We ran ωB97X-D3(BJ) on gaseous CoMe(CO)3⁺ (doublet, cation of: tricarbonyl(methyl)cobalt) and found that its zero-point energy is 1.671 eV.